Computed values

DFT-PBE predicts that Sr₂Cu₃InO₇ [Pmmm] (external pressure of 8 GPa) has a maximum first-shell In–neighbour separation r_max of 2.324 Å and a relative volume change of -5.609 %.

DFT (r2SCAN) predicts that In2Ga2AlAs5 [Cm] (+1.5% uniaxial strain along [001]) has a maximum first-shell In–neighbour separation r_max of 2.645 Å and an average transverse strain of -0.480 %.